DFT results

Within AM05, HfSnS4 (Cmmm) is found to have an E_f of -0.8 eV atom⁻¹.
ordered Ga₀.₂Sc₀.₆Al₀.₂N (R3m, No. 160) was studied in PBE, where its E_f equals -1.3 eV atom⁻¹.
Within r²SCAN, BTaC₂ (P3m1, No. 156) is found to have an E_f of 0.5 eV atom⁻¹.
Within PET-OMAD-S (machine-learned potential), PbGe₂C (P-6m2, No. 187) is found to have an E_f of 0.7 eV atom⁻¹.
Within PBE, Na₆SbPTe₈ (Amm2, No. 38) is found to have an E_f of -0.5 eV atom⁻¹.
Within PBEsol, Zr₃Ga₂ (P4/mbm, No. 127) is found to have an E_f of -0.6 eV atom⁻¹.
GeSiO4 (C2) (C2 order with 12% unlike pairs) was studied in SevenNet-l3i5 (machine-learned potential) (remark: doubtful: the cells may differ in a second way, such as a distortion that only some of them made, so their differences needn't come from the stated change), where its E_f equals -2.2 eV atom⁻¹.
ordered Sc₀.₅Ga₀.₅N (R-3m, No. 166) was studied in r²SCAN (remark: doubtful: it includes the strain energy of another functional's geometry), where its E_f equals -1.2 eV atom⁻¹.
Within PBE, TiCoPd3Si10 (R3m) is found to have an E_f of -0.3 eV atom⁻¹.
Within PET-OMat-S (machine-learned potential), ordered PbSe₀.₅Te₀.₅ (P3m1, No. 156) is found to have an E_f of -0.4 eV atom⁻¹.
Within PBE, AuAlS₂ (P6₃/mmc, No. 194) is found to have an E_f of -0.7 eV atom⁻¹.
Within AM05, HfVW₂Si₄ (Pmm2, No. 25) (remark: doubtful: it includes the strain energy of another functional's geometry) is found to have an E_f of -0.3 eV atom⁻¹.
Ga₂NP (Cm, No. 8) was studied in PBEsol, where its E_f equals -0.3 eV atom⁻¹.
PtMgSe₂ (C2/m, No. 12) was studied in PBE, where its E_f equals -0.7 eV atom⁻¹.
VCr₂Ta₃C₆ (P3, No. 143) was studied in PBE, where its E_f equals 0.0 eV atom⁻¹.
Within PBEsol, ScTi₆Nb (P-6m2, No. 187) is found to have an E_f of 0.1 eV atom⁻¹.